Computed values

1. BiSbSe2Te [R-3m], sheet, 2 layers: HSE06 electron affinity χ 4.6 eV
2. Ba5SrO6 [C2/m], neutral O vacancy defect (next to 4 Ba and 2 Sr), 24-atom cell: PBE computed largest E_g near the Fermi energy 1.984 eV, computed electronic gap between occupied and empty levels 0.000 eV
3. RbKAl2F8 [Cmmm], neutral F vacancy defect (site 1 of 3), 24-atom cell: PBEsol average nearest-neighbor outward relaxation at the defect site -0.013 angstrom, displacement d_max of the most displaced host atom 0.105 angstrom
4. Ga2SeS [P3m1], sheet, 2 layers: PET-MAD-S 1.6+D3(BJ) (machine-learned potential) energy of cleavage 0.3 J/m²
5. PbSe [Cmcm], sheet, 1 layer: rev-vdW-DF2 energy of cleavage 0.4 J/m²
6. corundum-type Ga2O3(0001) slab, 6.7 Å film: PBEsol ionization potential (IP) 7.2 eV
7. ZrCuSi2 [P4/nmm]: PBEsol DOS within ~0.2 eV of E_F 0.407 states/eV per atom
8. ZrPtSi2 [Pmma], neutral Zr-on-Pt antisite, 32-atom cell, from the pure elements: PBE (remark: doubtful: it includes the strain energy of another functional's geometry) E_form 1.1 eV